Simulation summary

Ti2TcPd5 in Pmmm by DFT-r2SCAN → computed band gap 0.0 eV